Simulation summary

BEEF-vdW run on Ba1 K2 O2 (P3̄m1) finished: volume = 23 Å³/atom
r²SCAN run on Mo2Ru2CoIrSi6 (Fmm2) finished: mean distance from Ir to its 8 nearest neighbours = 2.497 Å
PBEsol run on AgHg2AlSe4 (I-42m) finished: energy of formation = -0.4 eV/atom
PBEsol run on Hf1 Nb4 Ta3 (P4/mmm) finished: energy of formation = 0.0 eV/atom
r²SCAN run on Al2 Hf3 Zr1 (P3̄m1) finished: resistivity from phonons at 300 K (in the basal plane) = 54.42 μΩ cm, resistivity from phonons at 300 K (along c) = 36.40 μΩ cm, electron-phonon coupling constant λ = 0.596, electrons' mean free path at 300 K = 2.936 nm
HSE06 run on Al3 As2 P1 (Imm2) finished: calculated band gap = 2.1 eV
PBEsol run on Ge2 Pd1 Pt1 Zr2 (P6̄m2) finished: density of states within about 0.2 eV of the Fermi level = 0.661 states/eV per atom, Drude plasma energy (mean over directions) = 4.911 eV, Drude plasma energy (in the basal plane) = 3.078 eV, Drude plasma energy (along c) = 7.309 eV, resistivity times mean free path, ρλ (mean over directions) = 10.09 10⁻¹⁶ Ω m², resistivity times mean free path, ρλ (in the basal plane) = 32.02 10⁻¹⁶ Ω m²
PBEsol+DMFT run on Ba1 S3 Ti1 (R3̄c), same cell size and shape as BaHfS₃ finished: largest lasting moment of a d shell in the paramagnet = 0.052 μB, largest instantaneous moment of a d shell = 1.454 μB
optB88-vdW run on Mg2 O4 Si1 (Fd3̄m), -1.2% biaxial strain parallel to (001) finished: energy relative to the unstrained cell = 2.508 meV/atom, mean in-plane stress, positive in tension = -4.473 GPa
PBEsol run on Ba4 Ge2 S7 Se1 (P1) finished: volume = 27 Å³/atom
DD-r²SCANH+SOC run on Ga2 O5 Zn2 (R3m) finished: calculated smallest direct gap = 4.017 eV
r²SCAN run on Mo1 Ta2 V3 (R3̄m) finished: resistivity times mean free path, ρλ (along c) = 20.49 10⁻¹⁶ Ω m²